Simulation summary

TaP (P-6m2) by PET-MAD-S 1.6 (machine-learned potential) => energy of formation -1.01 eV per atom